DFT results

- low-density amorphous InGaZnO4 (5.53 g/cm³), Zn atom (bonded to 4 O at 1.94 to 2.09 Å), defect-free quenched configuration #3: r²SCAN with semicore states (remark: such values missed their lab check; a learned potential made the glass) ⁶⁷Zn quadrupolar coupling constant C_Q 21.2 MHz